Computed values

trigonal ordered W0.5Mo0.5Te2 (P-3m1), As dopant on a Te site (site 3 of 4), 1 in 24
functional: MACE-MPA-0 (machine-learned potential)
remark: doubtful: it includes the strain energy of another functional's geometry
substitution energy: 0.69 eV

2H-MoS2 (P63/mmc), W dopant on a Mo site, 1 in 8
functional: r2SCAN+rVV10
remark: doubtful: it includes the strain energy of another functional's geometry
substitution energy: 0.24 eV

rhombohedral Mg2TiGeO6 (R3), N dopant on an O site (site 2 of 2), 1 in 24
functional: PBE
substitution energy: 5.24 eV

trigonal S (P3221), substitutional Se atom, 1 in 27
functional: PBE+D3(BJ)
remark: doubtful: it includes the strain energy of another functional's geometry
substitution energy: 0.31 eV

trigonal ordered Cd0.5Zn0.5Te (P3m1), In dopant on a Cd site (site 3 of 3), 1 in 9
functional: PBEsol
substitution energy: 0.99 eV

cubic Zr6AlSn (Pm-3), Ge dopant on an Al site, 1 in 4
functional: TPSS
remark: doubtful: it includes the strain energy of another functional's geometry
substitution energy: -0.61 eV

monoclinic ordered Ga0.5Al0.5N (Pm), C dopant on a N site (site 6 of 6), 1 in 12
functional: PBE
remark: doubtful: it includes the strain energy of another functional's geometry
substitution energy: 3.34 eV

orthorhombic Ca3GeO (Imma), Bi dopant on a Ge site, 1 in 6
functional: LDA
remark: doubtful: it includes the strain energy of another functional's geometry
substitution energy: -0.15 eV

MoSeTe (P63mc), Cl substituting for Se, under +1% of biaxial strain in the (0001) plane, 1 in 8
functional: SevenNet-l3i5+D3(BJ) (machine-learned potential)
substitution energy: 0.24 eV

Co4SiGe3 (R3), Ga substituting for Si, 1 in 4
functional: r2SCAN+SOC
remark: doubtful: it includes the strain energy of another functional's geometry
substitution energy: 0.40 eV

tetragonal Pb2CuTeO6 (I4/m), F dopant on an O site (1-fold site), 1 in 30
functional: r2SCAN+rVV10
remark: doubtful: it includes the strain energy of another functional's geometry
substitution energy: -1.47 eV

rhombohedral ordered Sc0.5Al0.5N (R-3m), C dopant on a N site, 1 in 14
functional: r2SCAN
remark: doubtful: it includes the strain energy of another functional's geometry
substitution energy: 4.33 eV

tetragonal CoNi3Si8 (P4/mmm), Cu dopant on a Ni site (site 1 of 2), 1 in 12
functional: MACE-MPA-0 (machine-learned potential)
substitution energy: 1.97 eV

trigonal MgLaGa (P31m), Sn dopant on a Mg site, 1 in 9
functional: PBE
remark: doubtful: it includes the strain energy of another functional's geometry
substitution energy: -0.20 eV

tetragonal MgHf2N3I (P4/mmm), Bi dopant on a Mg site, 1 in 4
functional: PET-MAD-S 1.6 (machine-learned potential)
substitution energy: 6.85 eV

rhombohedral Zr2Ti2CN3 (R-3m), H dopant on a N site (next to 3 Ti and 3 Zr), 1 in 12
functional: SevenNet-0 (machine-learned potential)
substitution energy: 2.33 eV